reaction Ru(Me-amd)2(CO)2* → Ru(Me-amd)2(CO)* + CO* on Ru(0001) precovered with 10.1 H per nm², 1.59 nm² cell, Me-amd: N,N'-dimethylacetamidinate | optB88-vdW//rev-vdW-DF2 (remark: the same calculation in rev-vdW-DF2 missed its lab check on clean surfaces' barriers; the search may have missed a lower arrangement of the layer; the clean surface was searched harder than the layer) | ΔE_a,app (covered − clean), with gas-phase reference states 1.22 eV